Computed values

1. isolated slab with 5 metal-atom layers built from bulk P21/c ZrO2 in the (-101) orientation, adsorbate-free: r2SCAN+rVV10 (remark: not checked against measurements) average bond length of 2-fold coordinated surface O 2.01 Å, Bader partial charge averaged over surface oxygen atoms bridging 2 cations -1.30 e, average bond length of 3-fold coordinated surface O 2.11 Å, Bader partial charge averaged over surface oxygen atoms bridging 3 cations -1.31 e
2. (2,4-dimethylpentadienyl)(ethylcyclopentadienyl)ruthenium adsorbed on bare Mo(110), coverage 0.89 × 10¹⁴ cm⁻², molecular state: r2SCAN+rVV10 (remark: partly dissociated, with a bond stretched by over 18%) min. d(Ru–Mo), adsorbate Ru to surface Mo 2.62 Å, min. d(C–Mo), adsorbate C to surface Mo 2.23 Å, min. d(H–Mo), adsorbate H to surface Mo 1.91 Å, largest change in Ru-C bond length on adsorption 1.073 Å, largest change in C-H bond length on adsorption 0.121 Å, largest change in C-C bond length on adsorption 0.095 Å
3. amorphous In-Ga-Zn-O (In:Ga:Zn = 2:1:1), O atom (bonded to 1 In and 2 Ga; 2.69 Å from the defect) at an O vacancy holding two H (charge +2; as one H on metal and a hydroxyl; the missing O was bonded to 3 In; nearest metals In at 1.9 Å, In at 2.1 Å, In at 2.3 Å, In at 3.1 Å and Ga at 3.3 Å): r2SCAN meta-GGA (remark: not checked against measurements; a learned potential made the glass; without the cell's charged background, about 0.2 eV higher per unit of positive charge; with the core hole its sign may differ) O 1s binding energy shift in the initial-state approximation, relative to the O mean in the pristine film 0.21 eV, initial-state O 1s core-level binding energy shift relative to the same atom in the defect-free structure 0.21 eV
4. planar-constrained hexagonal h-GaN with 33.3% of the cations replaced by In, lattice-matched in plane to wurtzite (0001), biaxially strained by +1%, one SQS supercell (Ga32In16N48): r2SCAN meta-GGA (remark: not checked against measurements) ΔE vs. wurtzite film 465.7 meV per formula unit
5. amorphous TiO2 with 4.1 OH/nm², reaction O-H* + MoO2Cl2 → O-MoO2Cl* + HCl at a full inhibitor layer of butylphosphonic acid (bound by BuPO3H2 + OH* → PC4H10O3* + H2O; 3.4 per nm²), surface cell area 1.46 nm², p = 10 Pa: transition-state theory on optB88-vdW//r2SCAN+rVV10 (remark: not checked against measurements; a higher saddle may lie on the way; an unconfirmed saddle; one patch of a glass that a learned potential made; with estimated vibrations) lg(k/s⁻¹) for the reaction starting from the adsorbed state, 400 °C -8.9
6. the gas-phase reaction SiF(OMe)3 → Si(OMe)3 + F: a collision-limit estimate on ωB97M(2)//PBE0-D3(BJ) (remark: not checked against measurements) upper limit of log10 k∞ (k∞ in s⁻¹) at 200 °C -57.5, upper limit of log10 k∞ (k∞ in s⁻¹) at 300 °C -44.4, upper limit of log10 k∞ (k∞ in s⁻¹) at 400 °C -35.2
7. the gas-phase dissociative ionization e⁻ + GaH3(OMe2) → GaH2(OMe2) + H⁺ + 2 e⁻: B2GP-PLYP-D3(BJ)//ωB97X-D3(BJ) (remark: not checked against measurements) 0 K thermochemical limit for the reaction 17.04 eV
8. rhombohedral YOF (space group R-3m), B on F's site: HSE06 hybrid DFT (remark: the carriers may be the host's own; a charge may not be stable; the host's gap may be too narrow) (−2/−3) thermodynamic transition level above the valence band edge 5.89 eV, (−2/−3) thermodynamic transition level below the conduction band edge 0.74 eV
9. gas-phase O atom loss from SnO⁺ to form Sn⁺: ωB97M-V//ωB97X-D3(BJ) (remark: not checked against measurements; unsure, as CCSD(T) disagrees) fragmentation energy at 0 K 2.84 eV
10. an isolated pair of neutral Ru atoms, lowest electronic state found, head-on collision, by centre-of-mass energy: scalar-relativistic CCSD(T) (remark: not checked against measurements) turning-point distance for a collision energy of 1 eV 1.647 Å, turning-point distance for a collision energy of 3 eV 1.596 Å, turning-point distance for a collision energy of 100 eV 1.116 Å, turning-point distance for a collision energy of 300 eV 0.907 Å, turning-point distance for a collision energy of 1000 eV 0.687 Å
11. pair of neutral C and Zn atoms in vacuum, pair energy minus the sum of the isolated-atom energies, lowest state found: scalar-relativistic ωB97M-V (remark: not checked against measurements) potential energy of interaction with the atoms 0.125 Å apart 8705.6 eV, potential energy of interaction with the atoms 0.15 Å apart 6294.8 eV, potential energy of interaction with the atoms 0.2 Å apart 3566.7 eV, potential energy of interaction with the atoms 0.25 Å apart 2202.2 eV, potential energy of interaction with the atoms 0.3 Å apart 1461.4 eV, potential energy of interaction with the atoms 0.35 Å apart 1023.2 eV
12. rhenium nitride (Re3N) (space group P-6m2), r2SCAN-relaxed structure: r2SCAN with spin–orbit coupling + Boltzmann transport with a constant relaxation time (remark: the same calculation in r2SCAN missed its lab check on Hall coefficients for a constant mean free path) low-field Hall coefficient R0 for H ∥ a at T = 295 K 0.134 ×10⁻¹⁰ m³/C, low-field ordinary Hall coefficient RH at 295 K for B ∥ c -1.80 ×10⁻¹⁰ m³/C, directional mean of the ordinary Hall coefficient for ωcτ ≪ 1 at 295 K (RH < 0 for electrons) -0.512 ×10⁻¹⁰ m³/C
13. Zr(NEtMe)4 adsorbed on Ru(0001), with a full layer of H in fcc hollows, coverage 0.63 per nm², intact: r2SCAN+rVV10 (remark: not checked against measurements) adsorption energy E_ads (negative = exothermic) -1.20 eV
14. dissociation of MoO(NH3)Cl* into MoOCl* and NH3* on Mo/N-terminated β-Mo2N(001): RPBE//rev-vdW-DF2 transition-state energy relative to the adsorbed reactant 0.62 eV
15. amorphous In-Ga-O with In:Ga = 3:1, In atom (neighbours O at 2.19, 2.21, 2.21, 2.22 and 2.23 Å; H at 1.78 Å; nearest metal In at 3.11 Å; 1.78 Å from the defect) at an O vacancy holding one H (charge -1; as H on metal; the missing O was bonded to 3 In and 1 Ga; nearest metals Ga at 1.3 Å, In at 1.7 Å, In at 2.6 Å, In at 2.6 Å and In at 3.7 Å): LAK ΔSCF on r2SCAN geometries (remark: not checked against measurements; a learned potential made the glass; metals trap two of the electrons, and in HSE06 such forms are almost never as stable as charge +1; without the cell's charged background, about 0.2 eV higher per unit of positive charge) In 3d XPS binding energy shift vs. the mean over In atoms in the defect-free film -0.04 eV
16. gaseous GeCl2(NEtMe)⁻, singlet, anion of: dichloro(ethylmethylamido)germanium: ωB97X-D3(BJ) q_Hirshfeld(Ge) 0.09 e, minimum Hirshfeld charge on a single Cl atom -0.38 e, maximum Hirshfeld partial charge among the Cl atoms -0.35 e, Hirshfeld fragment charge q(NEtMe) -0.35 e
17. AlN(10-10) surface terminated by one NH2 per top-layer Al and one H per top-layer N, reaction N-AlCl2* + NH3 → N-AlCl(NH2)* + HCl (co-reactant's ligand exchange; following N-H* + AlCl3 → N-AlCl2* + HCl; the grafted Al is bonded to one N and two NH2 of the surface), slab model with a 0.93 nm² lateral cell: ωB97M-V//r2SCAN+rVV10 (remark: r2SCAN+rVV10 missed its lab check on barriers; a higher saddle may lie on the way) Ea (relative to the adsorbed state) 0.89 eV, TS energy vs. separated reactants 0.39 eV, reverse barrier height with respect to an intermediate 0.74 eV, overall energy barrier including desorption (largest rise from any state to a later one) 1.53 eV
18. adsorbate-free Cu2O(111), ordered monolayer of the carboxylic acid C13H23F3O2 (R-COOH → RCOO* + H*, R = 12,12,12-trifluorododecyl, H* on a surface anion), grafting density 3.23 molecules/nm², 1 per simulation cell: rev-vdW-DF2 (remark: this kind of calculation missed its lab check; a non-stoichiometric surface may be more stable; protons moved, so the layer isn't quite the equation's product; includes a rearrangement of the surface) adlayer thickness from the outermost atom of the uncoated surface to that of the adsorbates, disregarding hydrogen 12.6 Å
19. Cu self-diffusion along the coincidence interface of Cu(111) with Ti(0001), near-coincidence match 4:3, rotated through 30°, Ti layer strained in plane by -0.6% and -0.6%: r2SCAN meta-GGA (remark: this method missed its lab check; an idealized interface; may depend on the cell's width) activation energy for Cu self-interstitial migration along [-101] 0.62 eV, activation energy for Cu self-interstitial migration along [1-21] 0.62 eV
20. Si40O70 model of amorphous SiOₓ with x = 1.75, one H2 molecule, most stable site in a single supercell, center 3.07 Å from the nearest unperturbed host atom, shortest guest–host distance d(H–O) = 2.85 Å, static: r2SCAN+rVV10 (remark: the glass is a bond-switching model) net AIM charge on the molecule 0.00 e, molecular bond length 0.746 Å, maximum host-atom displacement 0.02 Å, strain energy stored in the glass 0.00 eV
21. methylated a-SiO2 (SiOCH model) with 2.8 Si-CH3 and 1.4 OH per nm², reaction O-H* + Hf(NMe2)4 → O-Hf(NMe2)3* + HNMe2 (Hf(NMe2)4 = tetrakis(dimethylamido)hafnium) at a full inhibitor layer of acetic acid (bound by AcOH + OH* → C2H3O2* + H2O; 0.7 per nm²), surface cell area 1.45 nm², p = 10 Pa: transition-state theory on HSE06-D3(BJ)//r2SCAN+rVV10 (remark: not checked against measurements; from a constrained structure, not a true saddle; one patch of a glass that a learned potential made; the slab may have a lower form; the top may be a constrained point on the way into the layer; with estimated vibrations) Arrhenius parameter Ea for the rate constant from the adsorbed state at 250 °C 0.57 eV, lg(k/s⁻¹) for the reaction starting from the adsorbed state, 250 °C 4.4, log10 of the back-reaction rate constant in s⁻¹ at 250 °C 0.0, log10 of the probability of reaction per gas-surface collision at 250 °C -6.8
22. amorphous In-Ga-Zn-O (In:Ga:Zn = 1:3:6), Zn atom (bonded to 4 O; 3.62 Å from the defect) (the higher in shift of 2 such) at interstitial H (charge +1; as a hydroxyl; nearest metals Zn at 2.2 Å, Zn at 2.4 Å, Zn at 2.4 Å, Ga at 2.6 Å and Zn at 2.8 Å): r2SCAN meta-GGA (remark: not checked against measurements; a learned potential made the glass; includes a lasting rearrangement of the glass; without the cell's charged background, about 0.2 eV higher per unit of positive charge; with the core hole its sign may differ) Zn 1s binding energy shift in the initial-state approximation, relative to the Zn mean in the pristine film 0.71 eV, initial-state Zn 1s core-level binding energy shift relative to the same atom in the defect-free structure -0.04 eV
23. pair of neutral Pd and Te atoms in vacuum, head-on approach along the lowest potential curve found, at the stated c.m. energy: scalar-relativistic LDA (remark: not checked against measurements) turning-point distance for a collision energy of 1 eV 1.856 Å, turning-point distance for a collision energy of 3 eV 1.792 Å, turning-point distance for a collision energy of 10 eV 1.653 Å, turning-point distance for a collision energy of 30 eV 1.464 Å, turning-point distance for a collision energy of 100 eV 1.215 Å, turning-point distance for a collision energy of 300 eV 0.971 Å
24. otherwise hydrogen-covered silicon (001)-(2×1) surface, reaction CH3* + H* → CH4(g) (recombinative desorption) at neighbouring atoms of two dimers in one row (Si-CH3 and Ge-H), slab model with a 2.36 nm² lateral cell: r2SCAN+rVV10 (remark: a state with two lone dangling bonds may have a lower, spin-polarized form) ZPE contribution to the reaction energy, taken to the separated products 0.01 eV
25. reaction ScCp3* → Sc(cyclo[CCHCHCHCH])Cp2* + H* on Al/Sc-terminated Al3Sc(111): optB88-vdW//rev-vdW-DF2 (remark: the same calculation in rev-vdW-DF2 missed its lab check; a lower path, on which other bonds change too, may exist) transition-state energy relative to the adsorbed reactant 1.02 eV, transition-state energy relative to the gas-phase reactant -0.49 eV
26. amorphous In-Ga-Zn-O (In:Ga:Zn = 3:2:1), O atom (bonded to 3 In; to 4 In without the defect; 2.10 Å from the defect) at an O vacancy (charge +2; the missing O was bonded to 2 In and 1 Zn; nearest metals In at 2.3 Å, In at 2.6 Å, Zn at 2.8 Å, Ga at 2.9 Å and Ga at 3.4 Å): HSE06 on r2SCAN geometries (remark: such values missed their lab check; a learned potential made the glass) NQCC C_Q for ¹⁷O 5.46 MHz
27. B4 Al0.83Sc0.17N with 2.08% cation deficiency and 2.08% nitrogen deficiency in the form of charge-compensating vacancies, zero stress, one Al39Sc8N47 SQS supercell, coherent switching path through the planar layered-hexagonal structure: r2SCAN+rVV10 (remark: this method missed its lab check; real films switch at far lower fields) Ec,int from the path's maximum slope, forward direction 15.9 MV/cm, ideal coercive field from the steepest point of the switching energy profile, backward 18.1 MV/cm
28. amorphous Ga2O3, O atom (bonded to 4 Ga; to 3 Ga without the defect; 2.31 Å from the defect) at an O vacancy holding one H (charge +1; as H on metal; the missing O was bonded to 3 Ga; nearest metals Ga at 1.8 Å, Ga at 2.0 Å, Ga at 2.3 Å, Ga at 3.1 Å and Ga at 3.2 Å): LAK on r2SCAN geometries (remark: such values missed their lab check; a learned potential made the glass) NQCC C_Q for ¹⁷O 3.22 MHz
29. polar orthorhombic (Pca21) Hf0.5Zr0.5O2 with Ce on 6.25% of the cation sites, (001) film at +1% biaxial strain, one quasi-random Hf15Zr15Ce2O64 cell, single domain, axis 1 the long one and 3 along the polarization as counted from fluorite: DFT-LDA (remark: not checked against measurements) d33,f (clamped film, out-of-plane) -5.49 pm/V
30. MoC (molybdenum monocarbide) (space group P-6m2), vacancy-mediated ruthenium diffusion, substitutional on the C site, paired with a C vacancy, chemical potentials limited by the elemental phases or spontaneous vacancy formation, competing compounds neglected: r2SCAN meta-GGA (remark: this method missed its lab check; may not be converged with the cell's size; an upper bound; diffusion in real samples may be far faster) diffusion activation energy at the equilibrium vacancy concentration under Mo-rich conditions 3.45 eV, diffusion activation energy at the equilibrium vacancy concentration under C-rich conditions 3.88 eV
31. a regular Si-Si bond near the interface of SiO2 on Si0.5Ge0.5(001) strained to Si, 1.6 Å into the Si0.5Ge0.5 from interface 1, total charge 0, reaction: Si-Si + H2 → Si-H + H-Si: RPBE (remark: one path at one site in one model; the reactants have a lower arrangement; not checked against measurements) energy change from the isolated neutral site and gaseous H2 to the initial state 1.07 eV
32. corundum (aluminum(III) oxide), Li_Al center: HSE06 hybrid DFT (remark: the host's gap may be too narrow) (+1/0) thermodynamic transition level above the valence band edge 0.63 eV, (+1/0) thermodynamic transition level below the conduction band edge 7.48 eV, (0/−1) thermodynamic transition level above the valence band edge 1.06 eV, (0/−1) thermodynamic transition level below the conduction band edge 7.05 eV, (−1/−2) thermodynamic transition level above the valence band edge 1.45 eV, (−1/−2) thermodynamic transition level below the conduction band edge 6.66 eV